Within r2SCAN+rVV10, a shorted FeCAP made of (001)-oriented Pca21 Hf0.5Zr0.5O2 and W(110) electrodes (8 cation planes thick, ordered alloy, bcc W strained to fit the film, abrupt single-domain model, polarization counted from cubic fluorite, with 1/6 O removed for each outermost cation at its top interface, polarized away from the top interface) (remark: not checked against measurements) is found to have a normal component of the zero-field polarization for the geometry of the film's central layers, measured from centrosymmetric cubic fluorite of 59.3 μC cm⁻², a displacement field D in the middle of the film of 60.1 μC cm⁻², an out-of-plane strain at the film center relative to bulk with the same in-plane lattice parameters of -0.3 % and a bulk value of the average out-of-plane cation–anion polar shift of 0.29 Å.

Within r2SCAN-D4/SMD//B3LYP-D4, the aqueous cleavage of the Si-N bond of Si(NH2)2-NH in the ring Si(NH2)2NH(SiH2NH)2 (a cluster model of silicon nitride) by HF (3 further explicit waters, etchant at 1 mol/L, associative path) (remark: this method missed its lab check; probably overstates the barrier, as another protonated group would leave first; ωB97M-V's Si-N barriers are far below those from measured etch rates) is found to have an activation free energy at 25 °C (largest rise from the reactants or any earlier minimum) of 37.6 kJ/mol and a log10 k (Eyring, per bond, k in s⁻¹, 25 °C, 1 M etchant) of 6.2.

adsorbed BH2F on Mo(111) was studied in detailed balance with unit sticking on r2SCAN+rVV10//rev-vdW-DF2 (remark: the same calculation in rev-vdW-DF2 missed its lab check on binding energies), where its base-10 logarithm of the desorption rate constant in s⁻¹ at 200 °C equals -6.8, its base-10 logarithm of the desorption rate constant in s⁻¹ at 300 °C equals -2.7 and its base-10 logarithm of the desorption rate constant in s⁻¹ at 400 °C equals 0.2.

the first intermediate in the aqueous cleavage of the Si-O bond of Si(OSiH3)2(OH)-OH (a cluster model of SiO2) by HF with H3O⁺ (3 further explicit waters, etchant at 1 mol/L, its parts already together, associative path; at this point: adduct) was studied in ωB97M-V/SMD//B3LYP-D4, where its Wiberg bond index (WBI) for the Si-O bond to the departing group equals 0.69, its IAO charge on the central Si atom equals 1.92 e, its leaving-oxygen IAO charge equals -0.87 e and its Wiberg bond order (WBO) of the new silicon–fluorine bond equals 0.49.

Within ωB97M-V//PBE0-D3(BJ), the gas-phase reaction Ni(hfac)2 → Ni(hfac) + hfac (hfac: hexafluoroacetylacetonato) (remark: not checked against measurements; a ground state's spin is unsure) is found to have a bond strength as the dissociation enthalpy at T = 298 K of 374.0 kJ/mol, a reaction free energy at 298 K and 1 bar of 312 kJ/mol, a reaction free energy at 500 K and 1 bar of 268 kJ/mol and a reaction free energy at 700 K and 1 bar of 223 kJ/mol.

An O atom (bonded to 3 In; 2.68 Å from the defect) at interstitial H (charge -1; as H on metal; nearest metals Ga at 1.6 Å, In at 2.2 Å, Zn at 3.2 Å, Zn at 3.3 Å and Zn at 3.3 Å) in amorphous In-Ga-Zn oxide (In:Ga:Zn = 3:1:2) was studied in LAK on r2SCAN geometries (remark: such values missed their lab check; a learned potential made the glass; usually not the lowest form at this charge), where its NQCC C_Q for ¹⁷O equals 4.85 MHz.

a freestanding (101)-oriented tetragonal ZrO2 (P42/nmc) thin film with a thickness of 6 cation layers (indexed on a 3.6 × 3.6 × 5.2 Å cell, bare, doped with 1 Ti for Zr per 45 Å² cell, dopants in the second cation layer) was studied in PBEsol on r2SCAN+rVV10 geometries (remark: not checked against measurements), where its solution energy relative to rutile TiO2 and monoclinic ZrO2 equals 0.111 eV per Ti and its change in vacuum-level offset upon doping (face nearer the dopants minus far face) equals -0.01 eV.

the gas-phase dissociative ionization e⁻ + SnMeI3 → SnI3⁺ + CH3 + 2 e⁻ was studied in PBE0-D3(BJ)//ωB97X-D3(BJ) (remark: not checked against measurements), where its 0 K thermochemical threshold energy equals 10.23 eV.

The initial uptake of tricarbonyl(trimethylenemethane)ruthenium after the inhibitor butylphosphonic acid (100 Pa; a layer with a one-molecule gap in each cell wherever it stays) on OH-terminated amorphous WO3 (4.1 groups/nm², a model for natively oxidized W) compared to OH-terminated amorphous SiO2 (4.1 groups/nm²) (P_prec = 10 Pa) was studied in transition-state theory on r2SCAN+rVV10 (no better than guessing on published processes) (remark: this method missed its lab check on sticking probabilities; first steps on ideal surfaces, not a film's selectivity; one patch of a glass that a learned potential made; the reference surface relaxed to a lower form; the slab has a lower form; this approach missed its lab check on selectivity; uptake on SiO2 may be too high; uptake on oxidised W is rough), where its log10 of the uptake rate on oxidised W over that on SiO2 at 150 °C equals 15.4.

One impact of a neutral 14.3 eV Xe atom on bare Pt(111) surface (polar angle of incidence 45°, impact parameters of 1.37 Å and 0.74 Å with respect to two first-layer Pt atoms, surface temperature 0 K, depth counted downward from the top host atom) was studied in r2SCAN molecular dynamics (remark: one trajectory, not a mean), where its increase in potential energy at t = 83.8 fs equals 5.10 eV, its increase in potential energy at t = 91.5 fs equals 3.97 eV, its increase in potential energy at t = 147.8 fs equals 2.92 eV, its increase in potential energy at t = 202.4 fs equals 3.12 eV, its increase in potential energy at t = 238.6 fs equals 3.35 eV and its increase in potential energy at t = 293 fs equals 2.72 eV.

Within PBEsol ΔSCF on r2SCAN geometries, a defect pair of a Mg atom occupying a Hf lattice site and an O-site vacancy in monoclinic hafnium(IV) oxide [P21/c, no. 14] (charge -2, on the O site with 4 Hf at 2.14 to 2.25 Å, atom: O with 2 Hf at 1.99 to 2.07 Å and 1 Mg at 2.02 Å, 2.0 Å from the defect) (remark: such values missed their lab check) is found to have an oxygen 1s core-electron binding energy minus its value at the same site in the defect-free lattice of -0.90 eV and an O 1s XPS chemical shift vs. the mean of all oxygen sites in the defect-free crystal of -1.14 eV.

Within HSE, Pb on Zr's site in monoclinic ZrO2 [P21/c] (in its lowest form at each charge) (remark: not checked against measurements) is found to have a hydrostatic strain-induced shift in formation energy for charge state q = 0 at ΔV/V = -1.5% of 70 meV, a hydrostatic strain-induced shift in formation energy for charge state q = 0 at ΔV/V = +1.5% of -78 meV, a ΔE_form (-2% biaxial strain, (001) plane, q = 0) of 73 meV, a ΔE_form (+2% biaxial strain, (001) plane, q = 0) of -103 meV, a ΔE^f (q = 0, σ ∥ [100], ε = -1%) of 13 meV and a ΔE^f (q = 0, σ ∥ [100], ε = +1%) of -17 meV.